Simulation summary

Q: What does r2SCAN give for KTe2O6 [R-3m]?
A: The elastic shear modulus is 68.5 GPa and the Young modulus is 169 GPa.

Task: estimate the r2SCAN result for NiRhBe6 [Fm-3m].
Answer: elastic shear modulus 78 GPa and Young modulus 202 GPa